Calculated properties

Crystal, Symmetry, Functional, Electron band mass [m_0]
SrCoIO6, P312, r²SCAN, 3.40